Computed values

Q: What does DD-PBE0 give for F on O's site in amorphous In-Ga-Zn oxide (In:Ga:Zn = 1:4:1) (at an O site originally bonded to Ga at 1.91 Å, Zn at 1.92 Å, In at 2.44 Å) (remark: a learned potential made the glass; not checked against measurements; one site in one model)?
A: The (+1/-1) level's depth below the conduction band minimum is 0.04 eV.

Q: What does HISS give for interstitial H in amorphous In-Zn oxide (In:Zn = 1:5) (150-atom sample no. 5) (remark: a learned potential made the glass; not checked against measurements)?
A: The position of the (+1/-1) defect level below the bottom of the conduction band (energetically most favourable site for each charge, hydride centres only at -1) is -0.50 eV and the E$_C$ − ε(+1/-1) with each charge state at its lowest-energy site is -0.50 eV.

Q: What does DD-PBE0 give for a-In-Zn-O (In:Zn = 5:1) containing an O_i defect (site that forms a peroxide in charge state 0, with one O bonded to In at 2.26 and 2.33 Å and the other to Zn at 2.06 Å and In at 2.29 and 2.36 Å) (remark: a learned potential made the glass; not checked against measurements, and a related check on crystals missed; one site in one model)?
A: The (0/-2) level's depth below the conduction band minimum is 0.67 eV and the (0/-2) level relative to the valence band maximum is 1.72 eV.

Task: estimate the HSE06 (relaxed in HSE06) result for a-Ga-Zn-O (Ga:Zn = 1:5) containing an O_i defect (where at net charge 0 the defect is a peroxide dumbbell, its two O ends bound to Zn at 1.94/2.00 Å and 1.96/1.97 Å respectively) (remark: a learned potential made the glass; not checked against measurements, and a related check on crystals missed; the RPA puts such levels lower in energy; one site in one model).
Answer: (0/-2) level's depth below the conduction band minimum 1.14 eV

Task: estimate the r2SCAN result for a peroxide defect (q = +2) formed by hole self-trapping in amorphous Ga-Zn oxide with Ga:Zn = 2:1 (localized within a few Å of an O site at the valence band maximum, originally coordinated by one Ga (1.82 Å) and two Zn (1.90, 1.94 Å)) (remark: a learned potential made the glass; not checked against measurements, and a related check on crystals missed; a single hole may be bound too weakly; one site in one model; a lower form of another sort isn't counted).
Answer: (+2/+1) level's depth below the conduction band minimum 1.63 eV and (+2/+1) level relative to the valence band maximum 0.41 eV

Q: What does HSE06 (relaxed in HSE06) give for H interstitial in amorphous InGaZnO$_4$ (sample mean) (remark: a learned potential made the glass; not checked against measurements; the RPA puts such levels lower in energy; some of its traps are shallow in r2SCAN, and may ionise in a larger cell)?
A: The E$_C$ − ε(+1/-1) with each charge state at its lowest-energy site is -0.53 eV.

Task: estimate the dielectric-dependent range-separated hybrid r²SCAN result for a vacancy of B beside an adatom of H in free-standing monolayer h-BN (remark: the conduction band edge is a weakly bound state; such values missed their lab check).
Answer: (0/-1) level's depth below the conduction band minimum 3.91 eV

Q: What does HISS give for a-In-Ga-O (In:Ga = 1:2) containing an H_i defect (sample mean) (remark: a learned potential made the glass; not checked against measurements)?
A: The position of the (+1/-1) defect level below the bottom of the conduction band (energetically most favourable site for each charge, hydride centres only at -1) is -0.38 eV and the E$_C$ − ε(+1/-1) with each charge state at its lowest-energy site is -0.17 eV.